Within r2SCAN + SOC, Ti3Fe2Ag (P4/mmm, No. 123) is found to have a magnetic anisotropy constant K of -0.20 MJ/m³ and an anisotropy energy E_ani of -0.055 meV per magnetic atom. Nb4Cr3Ru (Pmmm) was studied in r²SCAN, where its elastic anisotropy index Aᵁ equals 1.3. The Cr_Zn defect in Ca2CuZn2P3 (P6_3/mmc, No. 194) was studied in DD-RSH-CAM, where its transition level ε(0/−1) measured from the VBM equals 0.19 eV and its transition level ε(0/−1) measured down from the CBM equals 0.75 eV. Within r²SCAN, ZnTi(SO4)3 (R3c, No. 161) is found to have an rms vibrational amplitude of zinc along a single axis at T = 298 K of 0.099 Å, an rms vibrational amplitude of titanium along a single axis at T = 298 K of 0.074 Å, an rms vibrational amplitude of sulfur along a single axis at T = 298 K of 0.083 Å and an rms vibrational amplitude of oxygen along a single axis at T = 298 K of 0.125 Å.